Simulation summary

optB88-vdW predicts that Mn2B (I4/mcm) (at 4 GPa) has a density of states within about 0.2 eV of the Fermi level of 0.808 states/eV per atom.
r²SCAN-L gives ordered Zr0.2Ti0.8S2 (P-3m1) (remark: doubtful: it includes the strain energy of another functional's geometry) a formation energy of -1.51 eV/atom.